Calculated properties

According to LDA, ordered RuPdGe0.5Si1.5 (#6) has a theoretical electronic band gap of 0.0 eV.